PbSb2Te4 (space group R-3m), (10-110) surface, ending in Te over Sb, from the bulk band edges by HSE -> ionization potential (IP) 4.6 eV
GaScO<sub>3</sub>(10-10) surface (space group P6<sub>3</sub>cm, hexagonal), O termination above ScGaO, O and GaScO3, from the bulk band edges by HSE -> conduction band minimum below the vacuum level 2.0 eV
Ti<sub>2</sub>IBrCl<sub>2</sub> (space group Pmn2<sub>1</sub>, orthorhombic) by r²SCAN+U+rVV10 -> mean atomic volume 28 A^3/atom
cubic GaAs, B-on-Ga substitution next to an O-on-As substitution by r²SCAN (remark: B_Ga–O_As(-3) has rearranged away from the named sites) -> metastable trap level E<sub>t</sub> − E<sub>v</sub> (−2/−3) 0.82 eV
fcc Ag, diffusion of Ag-site Nb via Ag vacancies by r²SCAN -> migration barrier for 3D diffusion 0.86 eV, highest saddle-point energy for solute jumps 0.86 eV, diffusion activation energy Q 1.72 eV, energy required to form a vacancy 0.86 eV, E<sub>bind</sub> of the vacancy-impurity complex (attractive if > 0) 0.00 eV
w-AlN, Fe in an interstitial position by HSE -> E<sub>ZPL</sub> (hole capture, initial charge 0) 4.08 eV, reorganisation energy λ for hole capture by a centre of charge 0 0.90 eV, mean phonon energy of the q → q + 1 hole-capture transition with q = 0 73 meV, Huang–Rhys factor (lower bound) for hole capture in the 0 charge state 12.4, classical nonradiative hole-trapping barrier (defect charge 0 before capture) 2.80 eV, photoluminescence peak energy for radiative recombination of a valence-band hole with the defect in charge state 0 3.18 eV
Gd0.375Sc0.625AlO3 (space group Pnma), random alloy by r²SCAN -> energy of mixing 29.6 meV/atom, symmetric Margules parameter W 0.631 eV per shared site, calculated density 5.52 g/cm3, relative volume of mixing ΔV<sub>mix</sub>/V<sub>Vegard</sub> 0.7 %
CoSc(100) surface (space group Pm-3m, cubic), a half layer of Co termination above Sc by r²SCAN -> Co surface-atom displacement along the outward normal, referenced to the slab center -0.35 Å
CaPb3 (space group Pm-3m), (100) surface, ending in CaPb over 2 Pb and, on the other side, ending in 2 Pb over CaPb by r²SCAN -> mean surface energy γ 0.49 J/m^2, average isotropic surface stress (positive = tensile) 0.9 N/m
HoAsO4 (space group I41/amd), Ce on Ho's site, in the growth that favours it most by r²SCAN with HSE06 band edges -> formation energy in the +1 charge state with the Fermi level at the valence band maximum -2.91 eV, formation energy in the 0 charge state with the Fermi level at the valence band maximum 0.31 eV, formation energy in the -1 charge state with the Fermi level at the valence band maximum 6.13 eV, formation energy in the -2 charge state with the Fermi level at the valence band maximum 11.12 eV, formation energy in the -3 charge state with the Fermi level at the valence band maximum 17.11 eV
Cu<sub>2</sub>BaGeSe<sub>4</sub> (space group P3<sub>1</sub>21, trigonal), Sb-on-Ge substitution, in the growth that favours it most by r²SCAN+rVV10 with HSE06 band edges -> formation energy in the +1 charge state with the Fermi level at the valence band maximum 0.16 eV, formation energy in the 0 charge state with the Fermi level at the valence band maximum 1.03 eV, formation energy in the -1 charge state with the Fermi level at the valence band maximum 2.25 eV
Zr<sub>2</sub>Hf<sub>2</sub>C<sub>3</sub>(100) surface (space group C2/m, monoclinic), HfZr termination above 2 C and, on the other side, C termination above HfZr by r²SCAN -> mean surface energy γ 3.04 J/m^2, average isotropic surface stress (positive = tensile) -0.3 N/m
MgTe(110) surface (space group P4<sub>2</sub>/mnm, tetragonal), a half layer of Mg<sub>2</sub>Te<sub>2</sub> termination above Mg, from the bulk band edges by r²SCAN+rVV10 -> ionization potential (IP) 6.4 eV
Sr<sub>2</sub>Ge<sub>2</sub>Se<sub>5</sub> (space group P2<sub>1</sub>/c, monoclinic), Sb-on-Se substitution, site 4e at 0.1 0.09 0.94 by r²SCAN+rVV10 with HSE06 band edges -> number of unpaired electrons (q = +1) 0.00, number of unpaired electrons (q = 0) 1, number of unpaired electrons (q = -1) 0.00
IrSr<sub>3</sub>Ba (space group Pmn2<sub>1</sub>, orthorhombic) by r²SCAN+rVV10 -> first-neighbor distance r(Ba–Ir) 2.83 Å, first-neighbor distance r(Sr–Ir) 2.92 Å
Al<sub>2</sub>GeSe (space group I-42d, tetragonal), Mg-on-Al substitution by r²SCAN with HSE06 band edges -> trap level E<sub>t</sub> − E<sub>v</sub> (0/−1) 0.75 eV, trap depth E<sub>c</sub> − E<sub>t</sub> (0/−1) 1.06 eV
hexagonal Li<sub>2</sub>O<sub>2</sub>(0001) surface (space group P6<sub>3</sub>/mmc, hexagonal), a half layer of Li termination above O, from the bulk band edges by r²SCAN -> ionization potential (IP) 3.2 eV
Hf<sub>4</sub>CaSr<sub>3</sub>O<sub>12</sub> (space group Pm, monoclinic), Ca vacancy, in the growth that favours it most by r²SCAN with HSE06 band edges -> formation energy for E<sub>F</sub> in the middle of the band gap 0.08 eV
Zn4(P2S6)3 (space group C2/m), Cl on S's site, site 8j at 0.08 0.35 0.34 by DD-RSH-CAM (remark: further charges may be stable) -> trap level E<sub>t</sub> − E<sub>v</sub> (+1/−1) 2.06 eV, trap depth E<sub>c</sub> − E<sub>t</sub> (+1/−1) 1.46 eV
Sb<sub>2</sub>Se<sub>3</sub>(100) surface (space group C2/m, monoclinic), Se termination above Sb, from the bulk band edges by r²SCAN+rVV10 -> conduction band minimum below the vacuum level 4.6 eV [measured: Sb2Se3 (Pnma): electron affinity = 4.15 eV]
CrBiS<sub>2</sub> (space group P2<sub>1</sub>/m, monoclinic) by r²SCAN+rVV10 -> magnetic moment per atom 0.0 Bohr magnetons per atom
rock-salt BaO (space group Fm-3m) by r²SCAN -> first-neighbor distance r(Ba–O) 2.77 Å
Al<sub>7</sub>BN<sub>8</sub> (space group Cm, monoclinic), Si-on-Al substitution, site 2a at 0.52 0 0.0, in the growth that favours it most by r²SCAN with HSE06 band edges -> formation energy in the +1 charge state with the Fermi level at the valence band maximum -3.19 eV
β-Y<sub>2</sub>Si<sub>2</sub>O<sub>7</sub>, Cl-on-O substitution, site 2c at 0 0 0.5, in the growth that favours it most by r²SCAN with HSE06 band edges (remark: further charges may be stable) -> formation energy for E<sub>F</sub> in the middle of the band gap 1.13 eV